DFT results

c-BAs, As_B–C_As complex, charge -1, atom: As with 1 C at 2.16 Å and 3 As at 2.45 to 2.47 Å, part of the defect / r2SCAN ΔSCF (remark: such values missed their lab check; one k-point can split like atoms by about 0.3 eV) / initial-state part of the As 3d shift (relative to the perfect crystal): -0.24 eV